crystal & symmetry & system & functional & remark & result \\
\hline
InAsSe3 & Cmc21 & interstitial Se, in the growth that favours it most & r²SCAN+rVV10 with HSE06 band edges & - & E_form (E_F at midgap) 1.19 eV \\
ordered Ba₀.₅Sr₀.₅O & R-3m & N_{O} center & r²SCAN with HSE06 band edges & - & (0/-) charge transition level above the VBM 2.46 eV; (0/-) charge transition level below the CBM 1.54 eV \\
TiTa₂AlC₂ & P6₃/mmc & (10-11) slab, terminated by Al (out of AlC) over Ta, Ta, C (out of AlC), Ti, C, AlC and Ta and, on the other side, terminated by Ta over C, Al (out of AlC), Ta, Ti, Ta, C (out of AlC) and C & r2SCAN meta-GGA & - & surface energy averaged over both terminations 2.48 J/m²; mean tensile surface stress τ (in-plane average) 2.3 N/m \\
wurtzite GaN & P63mc & Cd on Ga's site next to interstitial Be & HSE06 hybrid DFT & - & pairing energy (positive means attraction) for Fermi level at the valence band maximum 0.91 eV; pairing energy (positive means attraction) for Fermi level in the middle of the gap 1.37 eV; pairing energy (positive means attraction) for Fermi level at the conduction band minimum 1.37 eV; pairing energy (positive means attraction) for neutral pair from neutral constituents 4.10 eV \\
AgCu₂PSe₄ & I-42m & Hᵢ center, growth conditions giving the lowest defect formation energy & r²SCAN with HSE06 band edges & - & formation energy at the VBM for charge state +1 1.07 eV; formation energy at the VBM for charge state 0 2.06 eV; formation energy at the VBM for charge state -1 2.34 eV \\
Rb₂SbB₃O₈ & P2₁/c & F_{O} center, 4e Wyckoff site, (x, y, z) = (0.05, 0.65, 0.71) & r²SCAN with HSE06 band edges & - & (+/-) charge transition level above the VBM 3.64 eV; (+/-) charge transition level below the CBM 2.03 eV \\
ordered Mg₀.₅Zn₀.₅Se & Pna2₁ & Al_{Mg} center, growth conditions giving the lowest defect formation energy & r²SCAN+rVV10 with HSE06 band edges & - & E_form (E_F at midgap) -0.25 eV \\
Ge0.875Pb0.125Se & Pnma & random alloy & HSE06 hybrid DFT & - & energy gap E_g from the VBM to the CB valley at k ≈ (0, 0.38, 0) 1.49 eV; energy gap E_g from the VBM to the CB valley at k ≈ (0, 0.31, 0.23) 1.58 eV; gap from the valence-band maximum to the conduction-band edge at zone-boundary k = (0, 0.5, 0) 1.72 eV \\
Cu3Au-type ScPt₃ & - & (100) slab, terminated by ScPt over 2 Pt & r2SCAN meta-GGA & - & vacuum work function 4.47 eV \\
disilicon dinitride oxide & - & diffusion of interstitial B, orthorhombic, charge state -1 & RPA+ on r²SCAN's orbitals & this method missed its lab check & E_mig (within the (0 0 1) plane) 3.36 eV \\
hexagonal tungsten bronze-type aluminium trifluoride & - & V_{F} center, Wyckoff position 8g (0.22, 0.73, 0.25) & HSE06 hybrid DFT & - & (+/0) charge transition level above the VBM 7.30 eV; (+/0) charge transition level below the CBM 2.95 eV; (0/-) charge transition level above the VBM 7.73 eV; (0/-) charge transition level below the CBM 2.52 eV \\
ThRu₄P₁₂ & Im-3 & (211) slab, terminated by P over ThRu (out of ThRu₂) and P, from the bulk band edges & r2SCAN meta-GGA & - & ionization energy 4.11 eV \\
C & - & O migration by the interstitial mechanism, diamond-cubic, charge 0 & r2SCAN meta-GGA & - & migration energy for three-dimensional diffusion 3.07 eV \\
gallium orthoniobate & C2/m & V_{Nb} center & r²SCAN with HSE06 band edges & further charges may be stable & (3+/0) charge transition level above the VBM 1.16 eV; (3+/0) charge transition level below the CBM 3.96 eV; (0/-) charge transition level above the VBM 2.08 eV; (0/-) charge transition level below the CBM 3.04 eV; (-/2-) charge transition level above the VBM 2.89 eV; (-/2-) charge transition level below the CBM 2.23 eV \\
Cu2MnSiSe4 & Pmn21 & neutral Cu vacancy, Cu-rich & r2SCAN meta-GGA & - & E_f 0.22 eV \\
quartz (silicon(IV) oxide) & P3₂21 & Fᵢ–Zr_{Si} & r2SCAN meta-GGA & Zr_Si–F_i can rearrange into a lower defect; F_i can rearrange into a lower defect & pairing energy (positive means attraction) for Zr_{Si}[0] + Fᵢ[0] → (Zr_{Si}-Fᵢ)[0] 0.87 eV; pairing energy (positive means attraction) for Zr_{Si}[0] + Fᵢ[-] → (Zr_{Si}-Fᵢ)[-] 0.97 eV \\